Q: What does r2SCAN give for Mn₂Fe₂Rh₂AlB₂ (Cmmm)?
A: The mass density is 7.89 g/cm3, the energy relative to the most stable decomposition products is 65 meV atom⁻¹, the atomization energy per atom is 5.23 eV atom⁻¹ and the DOS(EF) is 0.30 per eV per atom.

Task: estimate the r2SCAN result for Ba₂(AsO₄)F (Pnnm).
Answer: formation energy per atom -2.75 eV atom⁻¹